First-principles data

| compound | symmetry | case | method | remark | result |
|---|---|---|---|---|---|
| Al(CH3)ClF on Al/Ru-terminated RuAl(110) | - | - | rev-vdW-DF2 | this method missed its lab check on binding energies | free energy of adsorption with harmonic vibrational contributions at 200 °C and 10 Pa -0.61 eV; free energy of adsorption with harmonic vibrational contributions at 300 °C and 10 Pa -0.34 eV; free energy of adsorption with harmonic vibrational contributions at 400 °C and 10 Pa -0.07 eV |
| Ni2Al3 | P-3m1, No. 164 | Ru diffusion by exchange with a vacancy, on Al's site, paired with a vacancy of Al, rich limits set by the pure elements or spontaneous vacancies, ignoring other compounds | RPBE on r2SCAN geometries | the same calculation in r2SCAN missed its lab check; diffusion in real samples may be far faster | Ni-rich activation energy for diffusion via equilibrium vacancies 2.72 eV; Al-rich activation energy for diffusion via equilibrium vacancies 3.72 eV |
| F/Au(100) with 23.8 F atoms nm⁻² adsorbed on the originally clean surface | - | 1.34 nm² cell | RPBE//r2SCAN+rVV10 | a rebuilt layer, which a real surface needn't reach; r2SCAN+rVV10 missed its lab check on level shifts | work function 7.34 eV; shift in work function (ΔΦ) caused by the surface modification 2.49 eV |
| amorphous In-Zn oxide (In:Zn = 1:3) | - | Zn atom (bonded to 4 O at 1.85 to 2.19 Å), defect-free, quenched sample 6 | HSE06 on r2SCAN geometries | such values missed their lab check; a learned potential made the glass; the sign means little, as η is near 1 | ⁶⁷Zn C_Q -29.7 MHz |